Within rev-vdW-DF2, solid Cr(C9H21OSi)4 (C9H21OSi has SMILES CC(C)(C)[Si](C)([O-])C(C)(C)C) (molecular solid, space group C2/c, 2 f.u. per primitive cell, ordered approximation to the disordered crystal) is found to have a ρ_calc of 1.117 g cm⁻³ and a unit-cell length along the unique axis of 10.826 Å. Within ωB97M-V/SMD//B3LYP-D4, the Ge–Ge bond-breaking reaction of N(CH3)4⁺/OH⁻ with GeH(OH)2-GeH3, a cluster model for germanium, in water (microsolvated by 3 additional H2O, c(preassociated etchant) = 1 mol/L, associative path) (remark: this method missed its lab check; ωB97M-V's barriers for Ge and SiGe are far above those from measured etch rates) is found to have a gas-phase electronic component of the free-energy barrier at 25 °C of -96.3 kJ mol⁻¹, a solvation part of ΔG_act (continuum model, T = 25 °C) of 107.4 kJ mol⁻¹, a ZPE correction to the activation free energy at 25 °C of -1.5 kJ mol⁻¹, a thermal enthalpy contribution to ΔG‡ at 25 °C of -1.8 kJ mol⁻¹ and an entropic contribution (−TΔS‡) to the Gibbs free energy of activation at 25 °C of 58.1 kJ mol⁻¹. Within HISS, one Cl atom replacing one O atom in a-InGaZnO4 cooled at a rate of 270 K ps⁻¹ (nearest neighbors of the original O atom: Ga (1.87 Å), Zn (2.03 Å), Zn (2.05 Å), In (2.26 Å)) (remark: a learned potential made the glass; not checked against measurements; one site in one model; one of its charges may have a lower form; includes a lasting rearrangement of the glass) is found to have a transition level (+/−) below Ec of -0.07 eV. An yttrium-for-hafnium substitution next to a fluorine-for-oxygen substitution in hafnon (hafnium silicate) (charge -1, spin 1/2, about Cs symmetry, nucleus: O with 1 Si at 1.64 Å and 2 Hf at 2.08 to 2.28 Å, 1.64 Å from the atom with the most spin, mean of 2 alike) was studied in hybrid DFT (HSE06) (remark: this charge is never the stable one), where its Fermi contact hyperfine coupling a_iso of ¹⁷O equals -57.6 MHz, its anisotropic ¹⁷O hyperfine coupling constant b (A∥ = a + 2b) equals -8.56 MHz, its ¹⁷O quadrupolar coupling constant CQ equals 3.12 MHz, its asymmetry parameter of the electric-field-gradient (EFG) tensor equals 0.83, its atomic spin population (Voronoi partitioning) equals 0.061 electrons and its atomic s spin population ρs (PAW sphere) equals 0.006 electrons. Ni(CH2CHCH2)Cp adsorbed on Ni/Si-terminated NiSi(111) precovered with 2.6 N(CH3)2 per nm² (1.16 nm² cell) was studied in rev-vdW-DF2, where its nearest surface Si distance from adsorbate Ni equals 2.20 Å, its nearest surface Si distance from adsorbate C equals 1.94 Å, its maximum Ni-C bond length within the adsorbate equals 2.13 Å and its longest C–C bond in the adsorbed species equals 1.48 Å. An O atom (bonded to 4 In at 2.18 to 2.38 Å) in In2O3 in the amorphous state (defect-free, melt-quenched sample 5) was studied in r2SCAN with semicore states (remark: such values missed their lab check; a learned potential made the glass), where its C_Q (e²qQ/h) of ¹⁷O equals 3.97 MHz. BaTiO3 perovskite with 1 Ba→K and 1 Ti→Ta substitutions per 8 formula units (one SQS supercell relaxed to zero stress, Cm symmetry) was studied in r2SCAN+rVV10 (remark: not checked against measurements), where its mean distance between tantalum and its coordinating neighbours equals 1.994 Å, its shortest Ta–ligand distance equals 1.961 Å, its effective number of neighbours coordinating tantalum equals 6, its Δr_max(Ta) from the ideal site equals 0.08 Å and its Δr_max(O) from the ideal site equals 0.05 Å. Within PBEsol ΔSCF on r2SCAN+rVV10 geometries, a C atom (in a molecule with no bond to the surface; bonded to H, C and N; one of 2 alike) of intact adsorbed 1,3-dimethylimidazol-2-ylidene on OH/H-terminated Si(100)-(2×1) (one of each per dimer, all OH on the same side of the dimer row) (at a coverage of 0.85/nm²) (remark: the surface is metastable, as it has a lower form; at best metastable, as a reacted form is lower) is found to have an EB(C 1s) (adsorbate-free surface E_vac = 0, calibrated to one experimental line) of 291.27 eV. Within r2SCAN+rVV10, antipolar orthorhombic (Pbca) HfO2 doped with 18.8 cat.% Ho, charge-compensated by oxygen vacancies on 4.69% of the O sites (fully relaxed Hf26Ho6O61 supercell, one special quasi-random structure) (remark: not checked against measurements; a more distorted form of the stress-free antipolar phase is lower; 4f levels left out) is found to have a calculated band gap (counting any defect levels) of 4.45 eV. One H2 molecule in amorphous ZnSnO3 (at one cell's lowest site, centred 2.29 Å from the nearest atom of the undisturbed glass, closest contact H to O 2.16 Å, at rest) was studied in r2SCAN+rVV10 (remark: a learned potential made the glass; for the intact gas, which may also react with the glass; a lower site may be missing), where its QTAIM charge of the molecule equals -0.02 e, its intramolecular bond length equals 0.747 Å, its maximum host-atom displacement equals 0.21 Å and its distortion energy of the glass matrix equals 0.10 eV. initially bare tetragonal SrTiO3(001), TiO2-ended, after adsorbing 7.4 HF per nm² (1.21 nm² cell) was studied in r2SCAN+rVV10 (remark: a rebuilt layer, which a real surface needn't reach; from a provisional projection), where its back-bond strength as mean ICOHP before modification, Sr–O bonds that stay intact at surface Sr bonding to 1 added F equals -0.57 eV and its bond-averaged ICOHP for intact back bonds from surface Sr with 1 added F to neighboring O, after modification equals -0.53 eV. Within DD-r2SCAN, Ti on Si's site next to a vacancy of Si in 4H-SiC (P63mc) (on the hexagonal site of Si and the quasi-cubic site of Si, net spin 3 μB at charge -1 and 2 μB at charge -2) (remark: the same atoms are lower as another defect; the spin is unsure) is found to have a configuration-coordinate difference ΔQ between the q = -1 and q = -2 equilibrium geometries of 1.01 amu^½ Å and a largest atom displacement on changing charge state, -1/-2 of 0.09 Å. Within rev-vdW-DF2//r2SCAN+rVV10, the ligand transfer F* + Al(CH3)2(OCH3) → OCH3* + AlF(CH3)2, which hands OCH3 to a top La atom (originally bonded to 9 F) on LaF3(0001) (1.33 nm² cell) (remark: not checked against measurements) is found to have an adsorption energy before reaction (negative if bound) of -1.96 eV. An O atom (neighbours Zn at 1.93 Å (which has 3 O), Zn at 1.96 Å (4 O), Zn at 1.97 Å (4 O), Zn at 2.13 Å (5 O); 2.8 Å from the defect) at an O vacancy holding two H (charge 0; as two H on metals; the missing O was bonded to 1 In, 1 Ga and 2 Zn; nearest metals Ga at 1.8 Å, Zn at 2.1 Å, In at 2.4 Å, Zn at 2.6 Å and Ga at 3.3 Å) in amorphous oxide with a metal composition of In:Ga:Zn = 1:1:4 was studied in DFT (r2SCAN) (remark: not checked against measurements; a learned potential made the glass; with the core hole its sign may differ), where its initial-state ΔBE(O 1s) vs. the O mean in the defect-free film equals 0.15 eV and its initial-state oxygen 1s core-electron binding energy minus that of the same atom without the defect equals 0.20 eV. TiCpCl3 adsorbed on Al-terminated γ-TiAl(110) precovered with 5.8 C2H5 per nm² (1.37 nm² surface supercell) was studied in rev-vdW-DF2 (remark: this method missed its lab check on clean surfaces; the surface itself rearranges; may include a further rebuilding of the surface; it binds differently on the clean surface), where its shift in adsorption energy vs. the clean surface (positive if weaker) equals 0.35 eV. A titanium-for-hafnium substitution next to a lutetium-for-hafnium substitution in m-hafnium oxide (lowest-energy configuration for each charge state) was studied in HSEsol (remark: not checked against measurements), where its relaxation volume in charge state +1 with the Fermi level at the valence band maximum equals -1.2 Å³ and its relaxation volume for q = +1, EF at the CBM equals 0.6 Å³. An ordered monolayer of the amine C12H27N (R-NH2 → RNH2*, R = dodecyl) on bare Ir(111) substrate (molecules packed at 4.49 per nm², 2 to a cell) was studied in BEEF-vdW on rev-vdW-DF2 geometries (remark: not checked against measurements; a thicker slab probably binds a little more strongly), where its reaction energy per molecule relative to the uncoated surface and gas-phase molecules (negative = favorable) equals -1.40 eV. An iridium-for-silicon substitution in zinc-blende SiGe (an ordered alloy, charge 0, spin 1/2, about C3v symmetry, nucleus: Si with 4 Ge at 2.40 Å, 7.93 Å from the atom with the most spin, mean of 3 alike) was studied in PBEsol on HSE06 geometries, where its atomic spin population (Voronoi partitioning) equals 0.010 electrons. Within r2SCAN+rVV10//rev-vdW-DF2, N2O adsorbed on Ru(0001) precovered with 2.0 CH2CHCHCH2 per nm² (1.02 nm² cell) (remark: the same calculation in rev-vdW-DF2 missed its lab check on clean surfaces) is found to have a binding energy to the surface (negative if bound) of -1.67 eV. A sulfur vacancy in 2H-molybdenum disulfide (spin magnetic moments of 0 and 1 μB in charge states 0 and -1, respectively) was studied in DFT (r2SCAN) (remark: may be a broken-symmetry spin state; such values missed their lab check), where its 0 K emission peak width (FWHM) for capture of a CBM electron by the 0 charge state equals 0.10 eV and its photoluminescence linewidth at 0 K for recombination of a valence-band hole with the defect in charge state -1 equals 0.09 eV. Zn_4 on clean InP(110) (minimum-energy configuration found, non-reacted with the surface) was studied in r2SCAN+rVV10 (remark: this method missed its lab check; the flat form isn't level), where its formation energy per atom with respect to bulk metal equals 0.58 eV, its Eb/n relative to isolated gas-phase atoms (positive = bound) equals 1.11 eV and its energy cost of dividing into two surface-bound clusters with 2 and 2 atoms equals 0.28 eV. the decomposition of CoH(PF3)4* to Co(PF3)4* + H* over Co/Si-terminated CoSi(100) in the presence of preadsorbed atomic phosphorus (5.1 atoms/nm²) (1.56 nm² surface supercell) was studied in rev-vdW-DF2 (remark: this method missed its lab check on clean surfaces' barriers), where its activation energy from the adsorbed reactant equals 0.95 eV and its transition-state energy relative to the gas-phase reactant equals 0.39 eV. The reaction CH3(g) + H* → CH4(g) (abstraction by a radical) at a surface Ge atom on H-covered Ge(001)-2×1 (2.56 nm² cell) was studied in HSE06-D3(BJ)//r2SCAN+rVV10 with a CCSD(T) cluster correction (remark: r2SCAN+rVV10 missed its lab check on barriers), where its activation barrier relative to the adsorbed state equals 0.13 eV, its transition-state energy relative to the separated reactants equals -0.03 eV, its backward barrier from the adsorbed products equals 1.65 eV and its overall activation energy, largest rise from any state to a later one, with desorption included equals 0.15 eV. the product complex of the gas-phase silylation Ti(N(CH3)2)2Cl2 + Si2H6 → Ti(N(CH3)2)(SiH3)Cl2 + SiH3N(CH3)2 (S = 0) was studied in PBE0-D3(BJ)//ωB97X-D3(BJ) (remark: not checked against measurements), where its H − H(separated reactants) at 298 K equals 22.5 kJ mol⁻¹. Within RPBE//rev-vdW-DF2, H2 dissociation (H2* → 2 H*) on Mo(110) with 3.6 preadsorbed PF3 per nm² (1.12 nm² surface supercell) (remark: not checked against measurements; it may split as it lands) is found to have a reaction energy at infinite separation of the adsorbed species of -0.59 eV. the gas-phase abstraction Pt(CH3)2(CO)2 + CH3 → Pt(CH2)(CH3)(CO)2 + CH4 was studied in transition-state theory with Eckart tunneling on r2SCAN-D4//ωB97X-D3(BJ) (remark: not checked against measurements), where its log₁₀ of the second-order rate constant (cm³ molecule⁻¹ s⁻¹) in the infinite-pressure limit at 100 °C equals -16.6, its log₁₀ of the second-order rate constant (cm³ molecule⁻¹ s⁻¹) in the infinite-pressure limit at 200 °C equals -16.0, its log₁₀ of the second-order rate constant (cm³ molecule⁻¹ s⁻¹) in the infinite-pressure limit at 300 °C equals -15.5 and its log₁₀ of the second-order rate constant (cm³ molecule⁻¹ s⁻¹) in the infinite-pressure limit at 400 °C equals -15.1. amorphous W2C with one W atom replaced by Zn (averaged over the different sites) was studied in DFT (r2SCAN) (remark: a learned potential made the glass), where its atoms-in-molecules (AIM) charge on Zn equals 0.29 e, its Bader volume of Zn equals 11.6 Å³, its local magnetic moment of Zn equals 0 μB and its NN distance around Zn equals 2.23 Å. Within DFT (r2SCAN), an O atom (bonded to 1 In and 3 Zn; 3.28 Å from the defect) at an O vacancy (charge +2; the missing O was bonded to 1 In and 3 Zn; nearest metals Zn at 2.2 Å, Zn at 2.2 Å, In at 2.6 Å, Zn at 2.6 Å and Zn at 3.5 Å) in amorphous In-Zn oxide (In:Zn = 1:3) (remark: such values missed their lab check; a learned potential made the glass) is found to have a C_Q (e²qQ/h) of ¹⁷O of 2.61 MHz and an EFG tensor asymmetry of 0.64. The band of the Si-O stretch of O bonded to Mg and Si (one mode per cell) at the reacting site after the step Mg-O-H* + HfCl4 → Mg-O-HfCl3* + HCl (earlier: MgCp2 binds at O-H and loses Cp as CpH, then H2O replaces the grafted group's Cp with OH, releasing CpH) on α-cristobalite SiO2(101) with 4.9 single silanols per nm² (1.6 nm² cell) was studied in rev-vdW-DF2 (remark: such values missed their lab check in r2SCAN+rVV10; the product may have lower forms), where its harmonic normal-mode frequency equals 1076 cm-1. Within rev-vdW-DF2, an ordered monolayer of the phosphonic acid C8H19O3P (R-PO(OH)2 → RPO3H* + H*, R = octyl, H* on a surface anion) on bare rutile SnO2(110) (molecules packed at 2.33 per nm², 1 to a cell) (remark: not checked against measurements; sensitive to the slab's thickness; protons moved, so the layer isn't quite the equation's product) is found to have a reaction energy per molecule relative to the uncoated surface and gas-phase molecules (negative = favorable) of -4.21 eV and an area-normalized reaction energy with respect to the uncoated substrate and the vapor (negative values favorable) of -9.8 eV/nm². Si3Ge (P-4m2) doped with magnesium to 7.5×10²⁰ cm⁻³ (2.08% of the silicon sites) (ordered alloy, neutral dopants (periodic supercell), site neighbored by 2 Si and 2 Ge, pristine r2SCAN lattice, site symmetry mm2, spin-orbit coupling excluded) was studied in HSE06 on r2SCAN geometries (remark: not checked against measurements; its carriers are neither clearly free nor bound; the valence band edge is ill-defined), where its doping-induced shift of the lowest level of the split valence band edge (minority spin) equals -0.565 eV, its spectral weight of the lowest-energy component of the split valence band maximum in the minority-spin channel equals 15 %, its energy shift on doping of the second-lowest component of the split valence band maximum in the minority-spin channel equals -0.484 eV, its spectral weight of the second-lowest minority-spin level derived from the valence-band edge equals 17 %, its third-lowest split VBM level, shift on doping, minority spin equals 0.401 eV and its spectral weight of the third-lowest level into which the valence band edge splits, minority spin equals 34 %. Within B3LYP-D4/C-PCM with no outer waters, [Ag(C3H2O4)(OH)]²⁻ in aqueous solution (linear, singlet, ligand bound by 1 carboxyl O; ligand, in any protonation state: malonate) is found to have an internuclear distance between the most positively charged H and the O bonded to it of 0.969 Å, a zero-point energy of 168.9 kJ mol⁻¹ and a number of atoms directly bonded to the silver atom of 2.